Calculated properties

When W on Hf's site next to interstitial H in monoclinic HfO2 [P21/c] is calculated with PBE0, the binding energy (positive if they attract) (W_Hf(+2) + H_i(+1) → W_Hf–H_i(+3)) is -0.28 eV, the binding energy (positive if they attract) (W_Hf(+1) + H_i(+1) → W_Hf–H_i(+2)) is -0.11 eV, the binding energy (positive if they attract) (W_Hf(0) + H_i(+1) → W_Hf–H_i(+1)) is 0.11 eV, the binding energy (positive if they attract) (W_Hf(+1) + H_i(-1) → W_Hf–H_i(0)) is 1.31 eV and the binding energy (positive if they attract) (W_Hf(0) + H_i(-1) → W_Hf–H_i(-1)) is 0.07 eV.
When a defect pair of a nitrogen-for-carbon substitution and a nitrogen-for-carbon substitution (N_{C}–N_{C}) in 3C-SiC is calculated with HSE06, the binding energy (positive if they attract) (Fermi level at the valence band's top) is -0.48 eV, the binding energy (positive if they attract) (Fermi level at mid-gap) is -0.48 eV, the binding energy (positive if they attract) (Fermi level at the conduction band's bottom) is -0.48 eV and the binding energy (positive if they attract) (between neutral defects) is -0.48 eV.
When Si on B's site next to a vacancy of B in BN [F-43m] is calculated with PBE0, the binding energy (positive if they attract) (Si_B(+1) + v_B(0) → Si_B–v_B(+1)) is 0.30 eV, the binding energy (positive if they attract) (Si_B(+1) + v_B(-1) → Si_B–v_B(0)) is 1.40 eV and the binding energy (positive if they attract) (Si_B(+1) + v_B(-2) → Si_B–v_B(-1)) is 2.15 eV.
When a defect pair of a lanthanum-for-zirconium substitution and fluorine in an interstitial position (La_{Zr}–F_{i}) in baddeleyite (ZrO2) is calculated with PBE0 (remark: F_i can rearrange into a lower defect), the binding energy (positive if they attract) (La_Zr(-1) + F_i(-1) → La_Zr–F_i(-2)) is 0.50 eV.